First-principles data

hybrid DFT (HSE06) gives V$_{\mathrm{Sb}}^{×}$ in hexagonal LiBaSb (space group P6$_3$/mmc, hexagonal) (24-atom supercell) a calculated widest gap near the Fermi level of 0.626 eV and a calculated gap between filled and empty levels of 0.000 eV.
DFT (r2SCAN) gives Sb$_{\mathrm{As}}$ (next to 4 Ga) in orthorhombic In$_3$Ga$_5$As$_8$ (space group Fmm2, orthorhombic) (sublattice concentration 1/16) a substitution energy of 0.53 eV.
hybrid DFT (HSE06) predicts that tetragonal LiCd$_2$GaSe$_4$ (space group I$\bar{4}$, tetragonal) has a calculated widest gap near the Fermi level of 2.224 eV and a calculated gap between filled and empty levels of 2.224 eV.
hybrid DFT (HSE06) predicts that Ag$_{\mathrm{Cu}}$ in stannite-type MgCu$_2$SnS$_4$ (25% Ag doping) has a lattice constant a of 5.599 Å, a lattice constant c of 11.04 Å, a mean distance from the doped site to its 4 nearest neighbours of 2.526 Å and a change in volume per atom of 3.503 %.
hybrid DFT (HSE06) predicts that Hg$_{\mathrm{Cd}}$ (site 5 of 5) in triclinic Cd$_5$Zn$_2$S$_7$ (space group P1, triclinic) (sublattice concentration 1/10) has a calculated widest gap near the Fermi level of 2.177 eV and a calculated gap between filled and empty levels of 2.177 eV.
DFT-PBEsol predicts that AgCu3In (space group P-1) has a density of states within about 0.4 eV of the Fermi level of 0.299 states/eV per atom.
DFT (r2SCAN) predicts that monoclinic PdAuSn$_6$Sb$_2$ (space group C2, monoclinic) (remark: doubtful) has a density of states within about 0.2 eV of the Fermi level of 0.386 states/eV per atom.
DFT-PBEsol gives Pd$_{\mathrm{Ru}}$ in tetragonal RuCoCu$_2$ (space group P4/mmm, tetragonal) (sublattice concentration 1/9) a density of states within about 0.4 eV of the Fermi level of 1.144 states/eV per atom, a spin polarisation near the Fermi level of -34.46 % and a largest spin moment on one atom of 1.745 μB.
PET-MAD-S 1.6 (machine-learned potential) predicts that monoclinic KZnScCl$_6$ (space group C2, monoclinic) has a volume of 27.7 Å³ per atom.
r²SCAN+rVV10 gives LaNiN (space group P42/mmc) a density of states within about 0.4 eV of the Fermi level of 0.472 states/eV per atom.
DFT (r2SCAN) gives Mg substituting for In (site 1 of 2) in Pt12PdIn3 (space group P4/mmm) (1 in 6) a lattice constant a of 3.994 Å, a lattice constant c of 15.85 Å, a mean distance from the doped site to its 12 nearest neighbours of 2.805 Å and a change in volume per atom of -0.787 %.
DFT (r2SCAN) gives V$_{\mathrm{I}}^{×}$ in rhombohedral Pb$_2$AsI (space group R3m, rhombohedral) (28-atom supercell, elemental reference states) a formation energy of 2.30 eV.
PET-OMat-S (machine-learned potential) gives tetragonal Y$_5$Pd$_4$Ga (space group P4/mmm, tetragonal) a shear modulus (Hill average) of 32.47 GPa, a Young's modulus (Hill average) of 86.04 GPa, an elastic constant C11 of 124.3 GPa, an elastic constant C12 of 60.34 GPa, an elastic constant C13 of 61.77 GPa and an elastic constant C33 of 121.0 GPa.
DFT-PBEsol predicts that Mg$_{\mathrm{In}}$ (site 3 of 3) in orthorhombic Ba$_2$Ag$_3$In$_4$Ga (space group C222, orthorhombic) (sublattice concentration 1/12) has a density of states within about 0.4 eV of the Fermi level of 0.541 states/eV per atom.
DFT (r2SCAN) predicts that a slab model of the (10$\bar{1}$0) surface of SrLa$_2$Cu$_6$ (t$_{film}$ ≈ 13 Å, surface ∥ parent {11-20}_hex) has a work function of 3.22 eV.
DFT (r2SCAN) gives Fe$_{\mathrm{Ni}}$ in tetragonal La$_2$Ni$_2$Ga (space group P4/mbm, tetragonal) (sublattice concentration 1/12) a density of states within about 0.4 eV of the Fermi level of 0.709 states/eV per atom.
DFT (r2SCAN) predicts that a (100)-oriented tetragonal TiRh$_5$Zn$_2$ surface (space group I4/mmm, tetragonal) (5.9 Å thick) has a density of states within about 0.2 eV of the Fermi level of 1.017 states/eV per atom.
hybrid DFT (HSE06) predicts that a (100) film of Ba2Ag (about 12 Å thick, with Cu for the outermost Ag) has a density of states within about 0.2 eV of the Fermi level of 0.850 states/eV per atom.
DFT (r2SCAN) predicts that Pt substituting for Au in Au2CuSn3 (space group Cmcm) (12.5% Pt) has a density of states within about 0.4 eV of the Fermi level of 0.350 states/eV per atom.
DFT-PBEsol gives a (100)-oriented tetragonal HgS surface (space group P4$_2$/mnm, tetragonal) (14.3 Å thick) an ionization energy of 5.47 eV. In experiments on HgS (phase not stated), the ionisation energy is 5.9 eV (photoelectric threshold).
DFT (LDA) gives cubic Rb$_2$LaOsO$_6$ (space group Fm$\bar{3}$m, cubic) a density of states within about 0.4 eV of the Fermi level of 0.441 states/eV per atom.
MS2 gives CuZnBi (space group F-43m) a density of states within about 0.4 eV of the Fermi level of 0.314 states/eV per atom.
PET-MAD-S 1.6 (machine-learned potential) predicts that orthorhombic Pb$_3$Mg$_2$Se$_2$Te$_3$ (space group Immm, orthorhombic) has a volume of 29.5 Å³ per atom.
hybrid DFT (HSE06) predicts that a slab model of the (110) surface of BaCd (roughly 9 Å in thickness, outermost Ba sites occupied by Ca) has a calculated band gap of 0.00 eV.